Simulation summary

Crystal	System	Method	Remark	Quadrupole coupling C_Q of ¹¹⁵In [MHz]
a-InGaZnO4 (cooling rate 270 K/ps)	In atom (bonded to 5 O at 2.12 to 2.19 Å), defect-free quenched configuration #1	r2SCAN with semicore states	such values missed their lab check, which had only other elements; a learned potential made the glass; the sign means little, as η is near 1	-178